First-principles data

HSE06 run on Nb₂₈.₅₇O₇₁.₄₃ glass, Agᵢ (remark: this method failed its lab check; a learned potential made the glass; the carrier often lies away from the defect) finished: site-to-site spread (1σ) of the (+1/0) transition level above the valence band maximum = 0.08 eV, site-to-site spread (1σ) of the (0/-1) transition level above the valence band maximum = 0.10 eV, site-to-site spread (1σ) of the (+1/-1) transition level above the valence band maximum = 0.09 eV
r²SCAN+rVV10 run on 56.2In₂O₃–43.8HfO₂ glass (mol%) (remark: a learned potential made the glass) finished: harmonic specific heat at 500 K = 0.377 J/(g K), harmonic specific heat at 600 K = 0.387 J/(g K)
r²SCAN+rVV10 run on Ge₄₄As₈Se₂₄Te₂₄ glass (remark: a learned potential made the glass; its conductivities tend to be high) finished: minimum thermal conductivity κ_min at 300 K from the Cahill model = 0.33 W/(m·K), glass-limit thermal conductivity from Cahill's formula for T ≫ ΘD = 0.34 W/(m·K), longitudinal wave velocity = 2.71 km s⁻¹, shear-wave velocity VS = 1.50 km s⁻¹
r²SCAN+rVV10 run on 32.5Y₂O₃–39.7ZrO₂–27.8HfO₂ glass (mol%) (remark: a learned potential made the glass) finished: mean Born charge of Hf = 4.86 e, mean Born charge of O = -2.49 e, mean Born charge of Y = 3.85 e, mean Born charge of Zr = 4.91 e
r²SCAN+rVV10 run on amorphous Ge46Te54 oxide (remark: a learned potential made the glass) finished: mean Born charge of Ge = 3.71 e, mean Born charge of O = -1.97 e, mean Born charge of Te = 4.15 e
r²SCAN+rVV10 run on amorphous Ge49Se29Te17S5 (remark: a learned potential made the glass) finished: mass density = 4.991 g/cm^3, Young's modulus = 30.526 GPa, ⟨CN⟩ = 2.997, mean bond length = 2.562 Å, energy of formation = -0.064 eV atom⁻¹
r²SCAN with HSE06's shift run on Sb₅Se₈₇Te₈ glass (remark: a learned potential made the glass) finished: optical constant n at 1550 nm = 3.248
r²SCAN run on Mo₆₀B₄₀ glass (remark: a learned potential made the glass) finished: harmonic specific heat at 100 K = 0.153 J/(g K), harmonic specific heat at 150 K = 0.220 J/(g K), harmonic specific heat at 200 K = 0.266 J/(g K), harmonic specific heat at 250 K = 0.299 J/(g K), harmonic specific heat at 300 K = 0.322 J/(g K), harmonic specific heat at 400 K = 0.351 J/(g K)
HSE06 run on Si₄₂.₈₆N₅₇.₁₄ glass, Agᵢ, ⟨…⟩ over sites (remark: this method missed its lab check in oxides; a learned potential made the glass) finished: vertical defect level above Ev, charge state 0 to +1 = 1.27 eV, vertical trap depth below the conduction band edge for q = 0 → +1 = 2.95 eV, vertical defect level above Ev, charge state 0 to -1 = 3.41 eV, vertical trap depth below the conduction band edge for q = 0 → -1 = 0.89 eV
r²SCAN run on 50Ga₂O₃-50In₂O₃ glass (mol%) (remark: a learned potential made the glass) finished: total dielectric constant (electronic + ionic) = 14.004
r²SCAN+rVV10 run on amorphous Ge8In5Se87 (remark: a learned potential made the glass) finished: mean Born charge of Ge = 2.48 e, mean Born charge of In = 2.80 e, mean Born charge of Se = -0.36 e
r²SCAN+rVV10 run on Ge₃₂Sb₁₅Se₂₈Te₂₅ glass (remark: a learned potential made the glass; this method failed its lab check; its conductivities tend to be low) finished: harmonic Allen-Feldman heat conductivity at 300 K = 0.164 W/(m·K), coefficient of thermal diffusivity at 300 K = 0.123 mm²/s
HSE06 run on amorphous Ta2O5, Mg on Ta's site, mean over sites (remark: this method missed its lab check; a learned potential made the glass) finished: vertical defect level above Ev, charge state -2 to -3 = 3.46 eV, vertical trap depth below the conduction band edge for q = -2 → -3 = 1.43 eV, vertical defect level above Ev, charge state -3 to -2 = 0.37 eV, vertical trap depth below the conduction band edge for q = -3 → -2 = 4.48 eV
r²SCAN run on 44.9Al₂O₃–47.8ZrO₂–7.2TiO₂ glass (mol%) (remark: a learned potential made the glass) finished: total dielectric constant (electronic + ionic) = 14.505
r²SCAN run on Fe₇₄Si₁₄Zr₁₂ glass (remark: a learned potential made the glass) finished: harmonic specific heat at 500 K = 0.429 J/(g K), harmonic specific heat at 600 K = 0.433 J/(g K)
r²SCAN+rVV10 run on Ge₄₀Ga₂₆Se₃₄ glass (remark: a learned potential made the glass; this method failed its lab check; its conductivities tend to be low) finished: harmonic Allen-Feldman heat conductivity at 300 K = 0.287 W/(m·K), coefficient of thermal diffusivity at 300 K = 0.181 mm²/s
r²SCAN+rVV10 run on Al₀.₈₈Si₀.₁₂O₀.₆₂₄N₀.₆₂₄ glass (remark: a learned potential made the glass; this method failed its lab check; its conductivities tend to be low) finished: Allen-Feldman thermal conductivity at 100 K = 0.550 W/(m·K), Allen-Feldman thermal conductivity at 150 K = 0.894 W/(m·K), Allen-Feldman thermal conductivity at 200 K = 1.16 W/(m·K), Allen-Feldman thermal conductivity at 250 K = 1.36 W/(m·K), Allen-Feldman thermal conductivity at 400 K = 1.69 W/(m·K), Allen-Feldman thermal conductivity at 500 K = 1.80 W/(m·K)
r²SCAN+rVV10 run on 77ZrO₂-23TiO₂ glass (mol%) (remark: a learned potential made the glass) finished: mass density = 5.29 g/cm^3
a learned potential run on 65.4SiO₂–28.2Al₂O₃–6.4TiO₂ glass (mol%) finished: mass density = 2.476 g/cm^3, atomic density (N) = 72.634 atoms/nm³, average cation coordination = 4.156
r²SCAN+rVV10 run on 87Ta₂O₅–13Al₂O₃ glass (mol%) (remark: a learned potential made the glass) finished: mass density = 7.095 g/cm^3, Young's modulus = 88.295 GPa, average cation CN = 5.372, mean bond length = 1.937 Å, energy of formation = -3.033 eV atom⁻¹
r²SCAN+rVV10 run on Si₄₆Te₅₄ glass (remark: a learned potential made the glass; this method failed its lab check; its conductivities tend to be low) finished: Allen-Feldman thermal conductivity at 600 K = 0.143 W/(m·K)
r²SCAN+rVV10 run on amorphous Al76Si14Sr10 oxide (remark: a learned potential made the glass) finished: mass density = 3.134 g/cm^3, Young's modulus = 117.966 GPa, average cation CN = 4.667, mean bond length = 1.912 Å, energy of formation = -3.202 eV atom⁻¹
r²SCAN+rVV10 run on amorphous Ga40In31Hf29 oxide (remark: a learned potential made the glass) finished: minimum thermal conductivity κ_min at 300 K from the Cahill model = 0.91 W/(m·K), glass-limit thermal conductivity from Cahill's formula for T ≫ ΘD = 1.0 W/(m·K), longitudinal wave velocity = 4.84 km s⁻¹, shear-wave velocity VS = 2.51 km s⁻¹
r²SCAN run on Si₀.₉₁Mg₀.₀₉O₀.₂₄₄N₁.₁₁₁ glass (remark: a learned potential made the glass) finished: total dielectric constant (electronic + ionic) = 8.349